compound & symmetry & case & functional & remark & result \\
\hline
monoclinic HfO2 & P21/c & Nb on Hf's site next to a vacancy of O, on the O site with 4 Hf neighbours at a mean 2.20 Å, net spin 1 μB at charge -2 and 2 μB at charge -3, in a metastable form at charge -3 & HISS & - & ΔQ in the one-dimensional configuration coordinate diagram (-2/-3) 2.61 amu^½ Å; largest atom displacement on changing charge state, -2/-3 0.19 Å \\
beta-Si3N4 & - & Nb atom occupying a Si lattice site, net spin moment: 1 μB for charge 0, 2 μB for charge -1 & HISS & - & ΔQ in the one-dimensional configuration coordinate diagram (0/-1) 1.90 amu^½ Å; largest atom displacement on changing charge state, 0/-1 0.16 Å \\
diamond cubic Si & - & complex formed by an interstitial H atom and an interstitial C atom, net spin moment: 1 μB for charge 0, 0 μB for charge -1 & r²SCAN & one charge would lose its carrier to a band & ΔQ in the one-dimensional configuration coordinate diagram (0/-1) 2.18 amu^½ Å; largest atom displacement on changing charge state, 0/-1 0.30 Å \\